Simulation summary

| compound | symmetry | system | method | remark | calculated band gap [eV] |
|---|---|---|---|---|---|
| AlSeCl7 | P3, #143 | - | hybrid DFT (HSE06) | - | 3.4 |
| TmHCl2 | P63/mmc | permittivity: PBEsol | an optimally tuned hybrid with PBEsol's permittivity | 4f levels left out | 6.6 |